First-principles data

Within DFT-r2SCAN, an aluminum dopant on a silicon site (Al(Si)) in MgSnSi2O7 in #5 (1 in 6) is found to have an a of 6.366 Å, a unit-cell parameter b of 8.502 Å, a unit-cell parameter c of 4.769 Å, an average bond length at the dopant site (4 nearest neighbors) of 1.764 Å and a volume change per atom of 1.196 %.
Within DFT-PBEsol, Fe3Al in P4/mmm is found to have an a of 2.939 Å and a unit-cell parameter c of 5.350 Å.
Within DFT-r2SCAN, HfRuCo2B in #10 is found to have an a of 3.870 Å, a unit-cell parameter b of 3.870 Å and a unit-cell parameter c of 4.055 Å.
Si substituting for Ge in thortveitite-type In2Ge2O7 in C2/m (1 in 6) was studied in DFT-HSE06, where its a equals 6.654 Å, its unit-cell parameter b equals 8.813 Å, its unit-cell parameter c equals 4.911 Å, its average bond length at the dopant site (4 nearest neighbors) equals 1.636 Å and its volume change per atom equals -1.464 %.